First-principles data

When the ligand transfer F* + SiHCl(CH3)2 → Cl* + SiHF(CH3)2, which hands Cl to a top Mg atom (originally bonded to 5 F) on MgF₂(110) surface (simulation cell with a 1.58 nm² cross-section parallel to the surface) is calculated with rev-vdW-DF2//r2SCAN+rVV10 (remark: r2SCAN+rVV10 missed its lab check on barriers), the energy barrier from the adsorbed state is 0.83 eV, the ΔETS (relative to the separated reactants) is -0.04 eV and the reverse activation barrier relative to the adsorbed products is 0.36 eV. We ran rev-vdW-DF2//r2SCAN+rVV10 on the reaction Si-H* + MoO2Cl2 → Si-(MoO2Cl2·H)* on hydrogen-terminated silicon (110) surface with one H atom on each topmost Si (cell footprint 1.25 nm²) (remark: r2SCAN+rVV10 missed its lab check on barriers) and found that its reaction barrier from the adsorbed state is 0.80 eV and its saddle-point energy relative to the isolated reactants is 0.48 eV. We ran HSE06-D3(BJ)//r2SCAN+rVV10 on the reaction SiH4(g) → SiH3* + H* (dissociative adsorption; SiH3 goes to the N atom and H to the Ga atom) at two bonded surface atoms (bare Ga and bare N) on clean GaN (11-20) (cell cross-section 1.14 nm² parallel to the surface) (remark: r2SCAN+rVV10 missed its lab check on barriers) and found that its energy barrier measured from the adsorbed state is 0.42 eV, its energy of the transition state above the separated reactants is -0.38 eV, its energy barrier of the reverse step is 1.62 eV and its overall activation energy, largest rise from any state to a later one is 0.42 eV. When the reaction OH* + BuNH2 → C4H10N* + H2O (BuNH2 = butylamine) on amorphous SiO₂ with 4.1 OH/nm² (cell footprint 1.45 nm²) is calculated with optB88-vdW//r2SCAN+rVV10 (remark: r2SCAN+rVV10 missed its lab check on barriers; a lower path may exist; one patch of a glass that a learned potential made; the slab has a lower form), the reaction barrier from the adsorbed state is 1.77 eV and the saddle-point energy relative to the isolated reactants is 0.27 eV. We ran rev-vdW-DF2//r2SCAN+rVV10 on the reaction O-H* + HfCp2Cl2 → O-Hf(C5H5)2Cl* + HCl (HfCp2Cl2 = dichlorobis(cyclopentadienyl)hafnium) on model native oxide of Cu: Cu₂O(100), bridging OH coverage 5.6 per nm² (cell footprint 1.43 nm²) (remark: r2SCAN+rVV10 missed its lab check on barriers) and found that its reaction barrier from the adsorbed state is 0.62 eV and its saddle-point energy relative to the isolated reactants is -0.32 eV. When the etch step (*N)2(*NH)Si(OH) + HCOOH(g) → (*N)(*NH)Si(OCHO)(OH) + *NH (HCOOH breaking the Si-N back bond (to *N)) on β-Si₃N₄(0001) with a mixed termination of 6.0 NH₂ nm⁻² and 6.0 NH nm⁻² (computational cell spanning 1.50 nm² in the surface plane) is calculated with rev-vdW-DF2//r2SCAN+rVV10 (remark: r2SCAN+rVV10 missed its lab check on barriers; a higher saddle may lie on the way), the activation energy Ea with respect to the adsorbed reactant state is 1.73 eV, the ΔETS vs. isolated reactants is 1.07 eV, the energy barrier for the reverse reaction, starting from an intermediate is 0.16 eV and the overall activation energy (maximum energy increase from any state to any subsequent state) is 1.86 eV. When the ligand transfer F* + Hhfac → hfac* + HF, which hands hfac to a top Zr atom (originally bonded to 6 F) on β-ZrF₄ (100) facet (simulation cell with a 1.54 nm² cross-section parallel to the surface) is calculated with rev-vdW-DF2//r2SCAN+rVV10 (remark: r2SCAN+rVV10 missed its lab check on barriers), the energy barrier from the adsorbed state is 0.57 eV, the ΔETS (relative to the separated reactants) is -0.44 eV, the reverse activation barrier relative to the adsorbed products is 0.31 eV and the Ea,overall (largest rise from any state to a later one, incl. desorption) is 0.66 eV. We ran r2SCAN+rVV10 on the reaction NMe2* → MeN=CH2* + H* (ligand's decomposition on a metal; following HNMe2 → NMe2* + H) on clean ruthenium (0001) surface (cell cross-section 1.01 nm² parallel to the surface) and found that its activation energy Ea is 0.44 eV and its energy barrier of the reverse step is 0.77 eV. We ran ωB97M-V//r2SCAN+rVV10 on the reaction C4H10O3P* + H2O → BuPO3H2 + OH* at a full inhibitor layer of butylphosphonic acid (bound by BuPO3H2 + OH* → PC4H10O3* + H2O; 3.4 per nm²) on amorphous TiO2 with 4.1 OH per nm² (1.46 nm² cell) (remark: r2SCAN+rVV10 missed its lab check on layers' densities and losses; an unconfirmed saddle; one patch of a glass that a learned potential made; the products lie above the transition state; the saddle covers only an earlier part of the step; the saddle covers only part of the step; the top comes before the co-reactant splits) and found that its reaction barrier from the adsorbed state is 0.69 eV and its saddle-point energy relative to the isolated reactants is 0.10 eV. We ran HSE06-D3(BJ)//r2SCAN+rVV10 on the reaction C (adatom) + Ge (top layer) → C (top layer) + Ge (adatom) (an adatom's exchange into the top layer) on clean Si(001)-(2×1) with a top layer of Ge (cell cross-section 2.36 nm² parallel to the surface) (remark: not checked against measurements) and found that its activation energy Ea is 0.76 eV and its energy barrier of the reverse step is 2.14 eV. When the reaction O-H* + Hf(NMe2)4 → O-Hf(NMe2)3* + HNMe2 (Hf(NMe2)4 = tetrakis(dimethylamido)hafnium) at a full inhibitor layer of acetic acid (bound by AcOH + OH* → C2H3O2* + H2O; 4.1 per nm²), less one molecule per cell, on amorphous MoO₃ with 4.1 OH/nm² (model of the native oxide on Mo) (cell footprint 1.46 nm²) is calculated with optB88-vdW//r2SCAN+rVV10 (remark: not checked against measurements; a structure isn't fully relaxed; from a constrained structure, not a true saddle; its electronic state is in doubt; one patch of a glass that a learned potential made; the reference layer relaxed to a lower form; the true top may be higher), the reaction barrier from the adsorbed state is 0.14 eV. When the reaction C8H17S* → C8H16 + SH* at a full inhibitor layer of 1-octanethiol (bound by OctSH + OH* → C8H17S* + H2O; 4.5 per nm²) on amorphous Al₂O₃ with 7.2 OH/nm² (cell footprint 1.11 nm²) is calculated with r2SCAN+rVV10 (remark: this method missed its lab check on layers' densities and losses; one patch of a glass that a learned potential made; the slab has a lower form), the reaction barrier is 2.23 eV, the reaction energy ΔE, products in the adsorbed state is 0.98 eV, the reaction energy after desorption of the gaseous product is 1.56 eV and the energy cost of desorbing the volatile by-product is 0.58 eV. When the reaction Ru(tmm)(CO)3 → Ru(tmm)(CO)3* (between the inhibitors; Ru(tmm)(CO)3 = tricarbonyl(trimethylenemethane)ruthenium) at a full inhibitor layer of (dimethylamino)trimethylsilane (bound by SiMe3(NMe2) → SiC5H14N* + ½ H2; 2.0 per nm²) on Mo(110) (clean surface) (cell footprint 1.54 nm²) is calculated with optB88-vdW//r2SCAN+rVV10 (remark: not checked against measurements; its electronic state is in doubt; the inhibitors move aside, over an unknown barrier; the top may be a constrained point on the way into the layer), the reaction barrier from the adsorbed state is 0.69 eV. We ran HSE06-D3(BJ)//r2SCAN+rVV10 on the etch step *Hf + *NH2 + HF(g) + NH3(g) → *Hf-F + NH3(g) + NH3(g) (HF turning NH2 into NH3, with NH3 as the proton's relay) on aminated monoclinic HfO2(001), with 3.8 bridging NH2 and 3.8 bridging OH per nm² (1.06 nm² cell) (remark: not checked against measurements; a lower path may exist; the surface is metastable, as it has a lower form) and found that its energy barrier from the adsorbed state is 0.08 eV, its ΔETS (relative to the separated reactants) is -1.16 eV and its reverse activation barrier relative to the adsorbed products is 0.67 eV. When the reaction MoO2Cl2 → MoCl* + O* + O* + Cl* (in which further bonds part too) on W(110) (clean surface) (cell footprint 1.13 nm²) is calculated with rev-vdW-DF2//r2SCAN+rVV10 (remark: r2SCAN+rVV10 missed its lab check on barriers; a higher saddle may lie on the way; a lower path may exist; other bonds change too; the adsorbed molecule has a nearly broken bond), the reaction barrier from the adsorbed state is 0.22 eV. When the reaction Si-CH3 + H2S → Si-SH + CH4 of one molecule with one Si-CH3 bond in hydrogenated amorphous silicon carbonitride (SiCN:H) with 39% H (modelled as Si36N22C28H54) (at the bond with the lowest transition state found) is calculated with r2SCAN+rVV10 (remark: barely checked against measurements; the glass is a bond-switching model; probably about 0.2 eV too low, to judge by coupled cluster on molecules; a higher saddle may lie on the way), the Ea (from the molecule's lowest state next to the bond) is 1.60 eV.